First-principles data

α-cristobalite SiO2(101) slab terminated by single silanols at a coverage of 4.9 nm⁻², reaction O-H* + Ru(EtCp)2 → O-Ru(EtCp)* + EtCpH (Ru(EtCp)2 = bis(ethylcyclopentadienyl)ruthenium) at a full inhibitor layer of (dimethylamino)trimethylsilane (bound by SiMe3(NMe2) + H* → SiC3H9* + C2H7N; 2.5 per nm²), less one molecule per cell,, 1.63 nm² surface unit cell, gas-phase pressure of 10 Pa
functional: transition-state theory on rev-vdW-DF2//r2SCAN+rVV10
remark: not checked against measurements; from a constrained structure, not a true saddle; with estimated vibrations
k_B T² d ln k/dT for the reaction from the adsorbed state at 250 °C: 2.41 eV
log10(k/s⁻¹) from the adsorbed state at 250 °C: -12.1
decadic logarithm of the reverse reaction rate constant, k in s⁻¹, at 250 °C: 4.6
log10 of the reaction probability per impingement at T = 250 °C: -24.3